Calculated properties

Compound; System; Method; Remark; Result
p(2×2) asymmetric-dimer reconstruction of clean Ge(100); "C atom (in C5MoO5; bonded to O and Mo; one of 5 alike) of reacted Mo(CO)6 (split into C5MoO5 (on Ge) and CO (on Ge)), adsorbed at an areal density of 0.78/nm²"; r2SCAN+rVV10; other products may be lower; "r(C-O) 1.15 Å; r(C-Mo) 2.03 Å; z − z(top heavy atom of the adsorbate-free surface) 1.9 Å"
gas-phase reaction Mg(OtBu)2 → Mg(OH)(OtBu) + Me2C=CH2; -; CCSD(T)//PBE0-D3(BJ); not checked against measurements; enthalpy of reaction at 298 K 60.1 kJ mol⁻¹